Formula & Symmetry & Case & Theory & Remark & Result \\
\hline
a free-standing (100) film of 2 cation layers cut from cubic (Fm-3m) ZrO2 & - & bare, held to its symmetry & r2SCAN+rVV10 & not checked against measurements; keeps its phase only while its symmetry is held & mean cation Bader charge in cation layer 1 (counted from the surface, mean of both faces) 2.60 e \\
a-In–Ga–Zn–O with cation ratio In:Ga:Zn = 3:1:1 & - & In atom (bonded to 5 O at 2.07 to 2.26 Å), defect-free, quenched sample 4 & DFT-r2SCAN & such values missed their lab check, which had only other elements; a learned potential made the glass & quadrupole coupling C_Q of ¹¹⁵In -146 MHz; field-gradient asymmetry η 0.67 \\
otherwise H-covered Al0.25Ga0.75N(0001) & - & reaction CH3* + H* → CH4(g) (recombinative desorption) at two neighbouring top atoms (Ga-CH3 and Ga-H), H on three top atoms in four, 1.04 nm² cell & r2SCAN+rVV10 & one random arrangement of the alloy & Bader charge of the reacting H atom at the transition state 0.09 e; Bader charge of the reacting C atom at the transition state -0.43 e \\
slab of Pca2_1 Hf$_{0.5}$Zr$_{0.5}$O$_2$(111) in contact on both sides with the (111) surface of short-circuited platinum electrodes & - & 6 cation planes thick, ordered alloy, fcc Pt strained to fit the film, abrupt single-domain model, polarization counted from cubic fluorite, polarized from bottom to top, with one O vacancy just under cation plane 2 from the bottom (by its place in the cubic fluorite), on a site that is threefold in the bulk, one per 45 Å², neutral cell & PBEsol on r2SCAN+rVV10 geometries & not checked against measurements; an electrode reconstructed; the defect is spread over several sites & vacancy formation energy (relative to O2 at 0 K, uncorrected) 3.56 eV \\
a 5-atom Ta cluster on Ti(0001) & - & lowest flat-lying form & DFT-PBEsol & the program warned about an electronic state; the slab's magnetism may be an artefact & shortest Ta-Ta distance within the cluster 2.67 Å; shortest distance to a surface Ti atom 2.55 Å; net Hirshfeld spin moment on the cluster 0.0 μB; adhesion energy against the free cluster frozen in this shape (positive if bound) 21.33 eV \\
bare rutile TiO2(110) & - & etch step *Ti + *OH + HBr(g) → *Ti-Br + H2O(g) (HBr turning OH into H2O; once the site has reacted with 1 HBr), 1.15 nm² cell & r2SCAN+rVV10 & not checked against measurements; a better way to the gas may need less; no saddle was found; sensitive to the slab's thickness & overall barrier (largest rise from any state to a later one, desorption included) 1.97 eV \\
amorphous SiCN:H dielectric whose H atomic fraction is 39% (represented by Si$_{36}$N$_{22}$C$_{28}$H$_{54}$) & - & reaction Si-H + HCl → Si-Cl + H2 of one molecule with one Si-H bond, at one 1.49 Å bond picked as typical, with the attacked Si bonded to 1 H, 2 N and 1 C, and the leaving H to 1 Si & PBE0-D3(BJ) on r2SCAN+rVV10 geometries & the glass is a bond-switching model & calculated gap of the cell at Γ (before the molecule comes) 5.67 eV; calculated gap of the cell at Γ (with the molecule beside it, before it reacts) 5.66 eV; calculated gap of the cell at Γ (at the transition state) 4.66 eV; calculated gap of the cell at Γ (in the product) 5.66 eV \\
carbon & Fd-3m & substitutional Li (Li$_\text{C}$), in its lowest form at each charge & DFT-r2SCAN & - & lowest principal value of the elastic dipole (positive if it expands the crystal) (charge -1, Fermi level at the valence band top) 10.9 eV; middle principal value of the elastic dipole (positive if it expands the crystal) (charge -1, Fermi level at the valence band top) 12.6 eV; highest principal value of the elastic dipole (positive if it expands the crystal) (charge -1, Fermi level at the valence band top) 23.5 eV \\
TiO$_2$:Sc (rutile, 2 Sc_Ti + 1 V_O in 8 f.u.) & - & lowest arrangement found, (110) film at 0% biaxial strain, space group Imm2, the ideal rutile cell's axes a ≤ b & DFT (LDA) & the same calculation in PBEsol on the r2SCAN+rVV10 structure missed its lab check; for one orientation of the dopants & optical permittivity along a 5.84; optical permittivity along b 5.84; optical permittivity along c 6.52 \\
missing oxygen atom in amorphous Ga-Zn oxide with an Ga-to-Zn atomic ratio of 1:1 & - & 162-atom sample no. 1 & DFT-r2SCAN & a learned potential made the glass; not checked against measurements; the RPA puts such levels lower in energy & transition level below conduction band (+2/0, between each charge's most stable site) -0.16 eV \\
hydroxylated α-cristobalite SiO$_2$(101) with 4.9 single silanols per nm² & - & reaction O-SiH3* + H2O → O-SiH2(OH)* + H2 (co-reactant's ligand exchange; following O-H* + SiH3(NiPr2) → O-SiH3* + HNiPr2; the grafted Si is bonded to one O of the surface), 1.63 nm² cell & r2SCAN+rVV10 & - & Bader charge of the reacting Si atom at the transition state 3.05 e \\
amorphous In-Zn oxide (In:Zn = 1:3) & - & In atom (bonded to 5 O; 2.58 Å from the defect) at interstitial H (charge +1; as a hydroxyl; nearest metals Zn at 2.5 Å, In at 2.6 Å, Zn at 2.6 Å, Zn at 2.6 Å and Zn at 2.6 Å) & HSE06 on r2SCAN geometries & such values missed their lab check, which had only other elements; a learned potential made the glass & quadrupole coupling C_Q of ¹¹⁵In 291 MHz \\
amorphous In-Ga oxide (In:Ga = 3:1) & - & O atom (bonded to 3 In; 2.32 Å from the defect) at interstitial H (charge +1; as a hydroxyl; nearest metals In at 2.8 Å, Ga at 2.9 Å, In at 2.9 Å, In at 3.1 Å and In at 3.1 Å) & DFT-r2SCAN & not checked against measurements; a learned potential made the glass; includes a lasting rearrangement of the glass; without the cell's charged background, about 0.2 eV higher per unit of positive charge; with the core hole its sign may differ & initial-state O 1s binding-energy shift (relative to its element's mean in the defect-free film) -0.17 eV; initial-state O 1s binding-energy shift (relative to the same atom without the defect) -0.24 eV \\
gaseous ZnHBr⁻ & - & doublet, anion of: bromohydridozinc & ωB97X-D3(BJ) & - & Zn-H distance 1.636 Å; Zn-Br distance 2.470 Å; Br-Zn-H angle 117 degrees \\
4H-carborundum & P6$_3$mc & substitutional Ru on the Si site (Ru$_\text{Si}$), 4H polytype, hexagonal (h) Si site, neutral, 1e20 defects/cm³, averaged over directions & r2SCAN + T-matrix and Boltzmann transport & this method missed its lab check & lattice thermal conductivity at 200 K 273 W/(m K); lattice thermal conductivity at 400 K 131 W/(m K); lattice thermal conductivity at 600 K 90.6 W/(m K) \\
a-In–Ga–Zn–O with cation ratio In:Ga:Zn = 2:1:2 & - & O atom (bonded to 1 In, 1 Ga and 2 Zn at 1.85 to 2.20 Å), defect-free, quenched sample 4 & DFT-r2SCAN & such values missed their lab check; a learned potential made the glass & quadrupole coupling C_Q of ¹⁷O -2.27 MHz; field-gradient asymmetry η 0.58 \\